Simulation summary

monoclinic hafnium oxide, N–vacancy defect pair (N_O–v_O), 3-fold Hf-coordinated O site (mean distance 2.08 Å) and 3-fold Hf-coordinated O site (mean distance 2.08 Å), total magnetic moment 1 μB for q = +2 and 0 μB for q = +1, metastable configuration for q = +1 by DD-r2SCAN + one-dimensional multiphonon theory with HSE06 coupling (remark: one charge is never the lowest (negative U); the host also self-traps holes; from an extrapolated curve; such values missed their lab check badly, and real capture can be far faster) -> hole capture cross section by direct multiphonon emission at 300 K for the defect in charge state +1 1.9e-20 cm²
alpha-Al2O3 (R-3c), Ge on Al's site next to a vacancy of O, net spin 0 μB at charge -1 and 1 μB at charge -2 by DD-r2SCAN + one-dimensional multiphonon theory with HSE06 coupling (remark: a lower electronic state was found; one vibration describes it poorly; from an extrapolated curve; such values missed their lab check badly, and real capture can be far faster) -> direct multiphonon electron capture cross-section at 300 K, charge state -1 3.4e-18 cm²
zinc-blende SiGe, Ir replacing Si (Ir_Si), ordered alloy, total magnetic moment 1 μB for q = 0 and 0 μB for q = -1 by HSE06 + one-dimensional multiphonon theory (remark: the same atoms are lower as another defect; the spin is unsure; from an extrapolated curve; other routes probably dominate; such values missed their lab check badly, and real capture can be far faster) -> hole capture cross section by direct multiphonon emission at 300 K for the defect in charge state -1 1.2e-22 cm², hole capture cross section by direct multiphonon emission at 450 K for the defect in charge state -1 3.2e-20 cm², direct multiphonon hole capture coefficient at 300 K for the defect in charge state -1 2e-15 cm³/s, Ea(σp) near 300 K, q = -1 before capture 0.39 eV
rutile tin dioxide (P4_2/mnm), Ag replacing Sn (Ag_Sn), μ_tot(q = +1) = 0 μB, μ_tot(q = 0) = 1 μB by HISS + one-dimensional multiphonon theory with HSE06 coupling (remark: a lower electronic state was found; from an extrapolated curve; other routes probably dominate; such values missed their lab check badly, and real capture can be far faster) -> direct multiphonon electron capture cross-section at 300 K, charge state +1 1.3e-22 cm²
β-silicon nitride, P–P defect pair (P_Si–P_Si), total magnetic moment 1 μB for q = +1 and 0 μB for q = 0, metastable configuration at q = +1 by HSE06 + one-dimensional multiphonon theory (remark: it has rearranged away from the named sites; one charge is never the lowest (negative U); from an extrapolated curve; other routes probably dominate; depends on where the coupling is taken; such values missed their lab check badly, and real capture can be far faster) -> direct multiphonon electron capture cross-section at 300 K, charge state +1 2.5e-21 cm², direct multiphonon electron capture cross-section at 150 K, charge state +1 3.6e-22 cm², direct multiphonon electron capture cross-section at 450 K, charge state +1 2.7e-20 cm², electron capture coefficient Cn at 300 K by direct multiphonon capture, initial charge state +1 3.5e-14 cm³/s, activation energy of the electron capture cross-section near 300 K, charge state +1 0.13 eV
hexagonal La2O3 (P-3m1), Ni on La's site, net spin 6 μB at charge +3 and 5 μB at charge +2 by DD-r2SCAN + one-dimensional multiphonon theory with HSE06 coupling (remark: the same atoms are lower as another defect; the spin is unsure; the host also self-traps holes; such values missed their lab check badly, and real capture can be far faster) -> hole capture cross section by direct multiphonon emission at 300 K for the defect in charge state +2 2.6e-18 cm²
3C-SiC (F-43m), vacancy of C, net spin 0 μB at charge +2 and 1 μB at charge +1 by HISS + one-dimensional multiphonon theory with HSE06 coupling (remark: the carrier changes its orbital on the way; from an extrapolated curve; other routes probably dominate; such values missed their lab check badly, and real capture can be far faster) -> direct multiphonon electron capture cross-section at 300 K, charge state +2 2.2e-18 cm²
zinc-blende gallium arsenide (F-43m), vacancy–H defect pair (v_As–H_i), net spin moment of 0 μB for the 0 charge state and 1 μB for the -1, metastable (not ground-state) structure at 0 and -1 by r2SCAN + one-dimensional multiphonon theory with HSE06 coupling (remark: one charge is never the lowest (negative U); the carrier changes its orbital on the way; from an extrapolated curve; other routes probably dominate; such values missed their lab check badly, and real capture can be far faster) -> hole capture cross section by direct multiphonon emission at 300 K for the defect in charge state -1 2.8e-23 cm²